Within r²SCAN+rVV10, a lone Ir adatom at a square-microfaceted A step on Cu(111) (remark: the adatom is metastable, as it's lower once it enters or rearranges the surface) is found to have a distance to the nearest Cu atom (at the step's foot) of 2.42 Å, a Bader charge (at the step's foot) of -0.52 e and a magnitude of its Hirshfeld spin moment (at the step's foot) of 0.00 μB.
the electron-attachment-induced fragmentation of vapor-phase LaCl2Br into LaCl2⁻ and neutral Br was studied in ωB97M-V//ωB97X-D3(BJ) (remark: not checked against measurements), where its thermochemical threshold energy at 0 K equals 3.40 eV.
acetone adsorbed on Si(100)-(2×1), with one Cl on each dimer atom (coverage 0.85 per nm², reacted: its O on 1 Si, 1 of its C on 1 Si, inserted into a surface bond, and in the surface 1 Si-Si bond opened) was studied in r²SCAN+rVV10 (remark: not checked against measurements; other products may be lower), where its reactive adsorption energy from the gas (negative if exothermic) equals -0.65 eV.
The reaction O-H* + MoCl5 → O-MoCl4* + HCl (first ligand exchange) on hydroxylated α-Al2O3(0001), with 15.3 bridging OH per nm² (1.37 nm² cell) was studied in r²SCAN+rVV10, where its length of the new Mo-O bond in the product equals 1.70 Å.
Gd-substituted wurtzite GaN (33.3% cation-site substitution) ((0001) film at 0% biaxial strain, one quasi-random Ga32Gd16N48 cell) was studied in r²SCAN (remark: not checked against measurements), where its static permittivity perpendicular to c (at fixed strain) equals 12.04 and its static permittivity along c (at fixed strain) equals 15.15.
Within r²SCAN, a C_La center in A-lanthanum sesquioxide (charge +1, on the O site with 4 La at 2.37 to 2.45 Å) is found to have a Bader charge of O (one atom 1.3 Å from the defect's centre) of -1.34 e, a Bader charge of O (mean over 3 atoms 2.0 Å from the defect's centre) of -1.31 e, a Bader charge of La (mean over 3 atoms 2.5 Å from the defect's centre) of 2.09 e, a Bader charge of O (mean over 3 atoms 3.6 Å from the defect's centre) of -1.41 e, a Bader charge of O (one atom 3.8 Å from the defect's centre) of -1.37 e and a Bader charge of La (one atom 3.9 Å from the defect's centre) of 2.08 e.
Within LAK with a full core hole on r²SCAN geometries, an O atom (neighbours Ga at 1.81 Å (which has 4 O), Ga at 1.89 Å (4 O), Zn at 2.04 Å (4 O)) in low-density amorphous InGaZnO4 (4.75 g/cm³) (defect-free, quenched sample 4, 1 eV broadening, energy scale calibrated to ZnO's measured peak) (remark: such values missed their lab check; a learned potential made the glass) is found to have an onset of the O K-edge absorption (where the cross-section reaches 0.25 Mb) of 532.05 eV, a centroid of the O K-edge absorption (over 528 to 548 eV) of 538.49 eV and a peak energy of the O K-edge absorption (the only peak) of 534.2 eV.
H2O/h-BN (single molecule, free-standing monolayer, vacancy of one N and its three neighbours, 6 rim atoms replaced by O) was studied in HSE06-D3(BJ) on r²SCAN+rVV10 geometries (remark: r2SCAN+rVV10 missed its lab check on the few such cases measured), where its adsorption energy (in its physisorption well, negative if bound) equals -0.370 eV.